Simulation summary

ωB97M-V/SMD//B3LYP-D4 run on breaking of the Ti-O bond by H₃PO₄(aq) in titanium silicate modeled as the cluster Ti(OH)₃-OSi(OH)₃, 3 extra explicit H2O, [etchant] = 1 M, incoming ligand coordinates to the metal first (remark: this method missed its lab check; includes the metal's uptake of water; the metal may hold too few waters; forms with a further bridge, which can be much lower, were left out) finished: electronic energy of the third intermediate relative to the separated reactants (with the bond whole and a new group other than water on the metal) = -90.1 kJ/mol, electronic energy of the fourth transition state relative to the separated reactants (Ti-O breaks) = -75.6 kJ/mol, electronic energy of the product complex relative to the separated reactants = -98.4 kJ/mol
ωB97M-V/SMD//B3LYP-D4 run on B–N bond breaking in the BN model cluster B(NH₂)₂–NHB(NH₂)₂ by HF₂⁻ in water, 3 extra explicit H2O, [etchant] = 1 M, associative pathway (remark: this method missed its lab check) finished: electronic energy of the third intermediate relative to the separated reactants (adduct) = -54.2 kJ/mol, electronic energy of the fourth transition state relative to the separated reactants (B-N breaks) = -18.5 kJ/mol, electronic energy of the product complex relative to the separated reactants = -93.3 kJ/mol
ωB97M-V/SMD//B3LYP-D4 run on acidic Ge–O hydrolysis (cluster: Ge(OH)₃-OGe(OH)₃, model for: GeO₂, etchant: aq. H₃O⁺), 4 extra explicit H2O, [etchant] = 1 M, associative pathway (remark: this method missed its lab check; probably too high, as the hydronium must stay beside the bond) finished: electronic energy of the third intermediate relative to the separated reactants (adduct) = -41.8 kJ/mol, electronic energy of the fourth transition state relative to the separated reactants (Ge-O breaks) = -39.8 kJ/mol, electronic energy of the product complex relative to the separated reactants = -52.1 kJ/mol
ωB97M-V/SMD//B3LYP-D4 run on aqueous cleavage of the Si-O bond of SiF-O at a corner of the cube Si8O12, whose other corners bear H (a cluster model of SiO2) by HF2⁻, 3 extra explicit H2O, [etchant] = 1 M, associative pathway (remark: this method missed its lab check) finished: electronic energy of the third intermediate relative to the separated reactants (adduct) = -57.3 kJ/mol, electronic energy of the fourth transition state relative to the separated reactants (Si-O breaks) = -52.3 kJ/mol, electronic energy of the product complex relative to the separated reactants = -83.6 kJ/mol